Calculated properties

InGaZnO4 in P2/m, Al on Ga's site next to interstitial F, Ga and Zn ordered in rows, charge +2, spin 3/2, about C1 symmetry, nucleus: In with 6 O at 2.13 to 2.27 Å, 3.31 Å from the atom with the most spin by HSE06 (remark: the isotropic part lacks core polarization) → isotropic hyperfine coupling constant a$_{iso}$ for ¹¹⁵In -5.99 MHz, ¹¹⁵In dipolar hyperfine coupling T (A∥ = A$_{iso}$ + 2T) -0.10 MHz
bixbyite indium sesquioxide in Ia$\bar{3}$, no. 206, $\mathrm{Si_{In}}$-$\mathrm{N_{O}}$ complex, charge +1, spin 1/2, on the In site with 6 O at a mean 2.19 Å, about C1 symmetry, nucleus: In with 5 O at 2.13 to 2.40 Å and 1 N at 2.14 Å, 2.14 Å from the atom with the most spin by HSE06 (remark: this charge is never the stable one; the isotropic part lacks core polarization) → isotropic hyperfine coupling constant a$_{iso}$ for ¹¹⁵In -206 MHz, ¹¹⁵In dipolar hyperfine coupling T (A∥ = A$_{iso}$ + 2T) -4.23 MHz